Simulation summary

| Crystal | Case | Functional | Remark | Result |
|---|---|---|---|---|
| non-crystalline Ga-Zn oxide of metal composition Ga:Zn = 2:1 | Zn atom (neighbours O at 1.98, 2.00, 2.11, 2.24, 2.29 and 2.47 Å; nearest metal Zn at 2.87 Å), quenched sample no. 3, free of defects | LAK ΔSCF on r2SCAN geometries | not checked against measurements; a learned potential made the glass | Zn 2p binding energy relative to the average for zinc in the defect-free film 0.11 eV |
| ZnO | interstitial lithium complexed with copper substituting for zinc (Li_i–Cu_Zn), charge 0, atom: Zn with 4 O at 1.93 to 2.06 Å and 1 Cu at 2.42 Å, 2.4 Å from the defect | HSE06 ΔSCF on r2SCAN geometries | such values missed their lab check, which had only other elements | change in zinc 2p binding energy from its perfect-crystal value 0.18 eV |
| amorphous Ga-Zn oxide (Ga:Zn = 1:5) | Zn atom (with a share of the trapped electrons; neighbours O at 2.01, 2.07 and 2.16 Å; nearest metal Zn at 2.44 Å; 1.72 Å from the defect) at an O vacancy (charge 0; the missing O was bonded to 4 Zn; nearest metals Zn at 1.5 Å, Zn at 1.7 Å, Zn at 2.4 Å, Zn at 2.9 Å and Zn at 3.0 Å) | r2SCAN ΔSCF | not checked against measurements; a learned potential made the glass; includes a lasting rearrangement of the glass | Zn 2p binding energy relative to the average for zinc in the defect-free film -0.35 eV |
| amorphous Ga-Zn oxide (Ga:Zn = 1:1) | Zn atom (with a share of the trapped electrons; neighbours O at 1.97, 2.03 and 2.09 Å; nearest metal Ga at 2.43 Å; 1.87 Å from the defect) at an O vacancy with one H 2.8 Å away (charge -1; as H on metal; the missing O was bonded to 2 Ga and 1 Zn; the metals nearest to the vacant site are Ga at 1.5 Å, Zn at 1.9 Å, Ga at 2.1 Å, Zn at 3.3 Å and Ga at 3.4 Å) | HSE06 ΔSCF on r2SCAN geometries | not checked against measurements; a learned potential made the glass; metals trap two of the electrons; without the cell's charged background, about 0.2 eV higher per unit of positive charge | Zn 2p binding energy relative to the average for zinc in the defect-free film -0.15 eV |
| amorphous In-Ga-Zn oxide (In:Ga:Zn = 1:4:1) | Zn atom (with a share of the trapped electrons; neighbours O at 1.89, 1.96 and 2.49 Å; nearest metal Ga at 2.40 Å; 1.46 Å from the defect) at an O vacancy (charge 0; the missing O was bonded to 1 Ga and 2 Zn; nearest metals Zn at 1.5 Å, Ga at 1.7 Å, Zn at 1.9 Å, Ga at 3.2 Å and In at 3.6 Å) | LAK ΔSCF on r2SCAN geometries | not checked against measurements; a learned potential made the glass; includes a lasting rearrangement of the glass | Zn 2p binding energy relative to the average for zinc in the defect-free film 0.45 eV |
| amorphous In-Zn oxide (In:Zn = 1:2) | Zn atom (with a share of the trapped electrons; neighbours O at 1.96, 2.02 and 2.06 Å; nearest metal Zn at 2.46 Å; 1.78 Å from the defect) at an O vacancy holding one H (charge -1; as H on metal; the missing O was bonded to 5 Zn; nearest metals Zn at 1.8 Å, Zn at 1.9 Å, Zn at 2.1 Å, Zn at 2.2 Å and Zn at 2.3 Å) | r2SCAN ΔSCF | not checked against measurements; a learned potential made the glass; it may ionize in a larger cell; metals trap two of the electrons, and in HSE06 such forms are almost never as stable as charge +1; without the cell's charged background, about 0.2 eV higher per unit of positive charge | Zn 2p binding energy relative to the average for zinc in the defect-free film -0.17 eV |
| amorphous In-Ga-Zn oxide (In:Ga:Zn = 1:1:2) | Zn atom (neighbours O at 1.90, 1.94 and 2.05 Å; H at 1.68 Å; nearest metal Zn at 2.74 Å; 1.68 Å from the defect) at an O vacancy holding two H (charge +2; as one H on metal and a hydroxyl; the missing O was bonded to 1 In, 1 Ga and 2 Zn; nearest metals Zn at 2.0 Å, Zn at 2.0 Å, In at 2.2 Å, Ga at 2.4 Å and Zn at 3.4 Å) | HSE06 ΔSCF on r2SCAN geometries | not checked against measurements; a learned potential made the glass; without the cell's charged background, about 0.2 eV higher per unit of positive charge | Zn 2p binding energy relative to the average for zinc in the defect-free film 0.49 eV |
| underdense amorphous InGaZnO4 of density 5.53 g/cm³ | Zn atom (neighbours O at 1.94, 1.97, 1.99 and 2.10 Å; nearest metal Zn at 2.93 Å; 3.66 Å from the defect) at interstitial H (charge +1; as a hydroxyl; nearest metals Ga at 2.3 Å, Zn at 2.3 Å, Zn at 2.7 Å, Ga at 2.8 Å and In at 3.0 Å) | HSE06 ΔSCF on r2SCAN geometries | not checked against measurements; a learned potential made the glass; without the cell's charged background, about 0.2 eV higher per unit of positive charge | Zn 2p binding energy relative to the average for zinc in the defect-free film 0.59 eV |
| amorphous 5:1:6 indium-gallium-zinc oxide | Zn atom (neighbours O at 1.93, 1.97 and 2.04 Å; H at 1.71 Å; nearest metal Zn at 2.93 Å; 1.71 Å from the defect) at an O vacancy holding one H (charge -1; as H on metal; the missing O was bonded to 4 Zn; nearest metals Zn at 1.8 Å, Zn at 1.9 Å, Zn at 2.1 Å, Zn at 2.1 Å and Ga at 3.5 Å) | LAK ΔSCF on r2SCAN geometries | not checked against measurements; a learned potential made the glass; it may ionize in a larger cell; metals trap two of the electrons, and in HSE06 such forms are almost never as stable as charge +1; without the cell's charged background, about 0.2 eV higher per unit of positive charge | Zn 2p binding energy relative to the average for zinc in the defect-free film 0.13 eV |
| non-crystalline In-Zn oxide of metal composition In:Zn = 1:1 | Zn atom (with a share of the trapped electrons; neighbours O at 1.95, 1.98 and 2.06 Å; nearest metal In at 2.75 Å; 2.77 Å from the defect) at interstitial H (charge -1; as a hydroxyl; nearest metals Zn at 2.4 Å, Zn at 2.5 Å, Zn at 2.8 Å, Zn at 2.8 Å and Zn at 2.8 Å) | HSE06 ΔSCF on r2SCAN geometries | not checked against measurements; a learned potential made the glass; it may ionize in a larger cell; metals trap two of the electrons, and in HSE06 such forms are almost never as stable as charge +1; without the cell's charged background, about 0.2 eV higher per unit of positive charge | Zn 2p binding energy relative to the average for zinc in the defect-free film -0.24 eV |
| non-crystalline In-Zn oxide of metal composition In:Zn = 5:1 | Zn atom (neighbours O at 1.95, 2.05, 2.05 and 2.19 Å; H at 1.89 Å; nearest metal In at 3.06 Å; 1.89 Å from the defect) at an O vacancy holding one H (charge +1; as H on metal; the missing O was bonded to 3 In and 1 Zn; nearest metals In at 1.8 Å, In at 2.0 Å, Zn at 2.2 Å, In at 2.4 Å and In at 3.4 Å) | LAK ΔSCF on r2SCAN geometries | not checked against measurements; a learned potential made the glass; includes a lasting rearrangement of the glass; without the cell's charged background, about 0.2 eV higher per unit of positive charge | Zn 2p binding energy relative to the average for zinc in the defect-free film 0.53 eV |
| non-crystalline In-Zn oxide of metal composition In:Zn = 1:3 | Zn atom (with a share of the trapped electrons; neighbours O at 1.90 and 2.05 Å; nearest metal Zn at 2.45 Å; 1.75 Å from the defect) at an O vacancy (charge 0; the missing O was bonded to 1 In and 3 Zn; nearest metals Zn at 1.8 Å, Zn at 1.9 Å, In at 2.2 Å, Zn at 2.8 Å and Zn at 3.4 Å) | r2SCAN ΔSCF | not checked against measurements; a learned potential made the glass | Zn 2p binding energy relative to the average for zinc in the defect-free film 0.32 eV |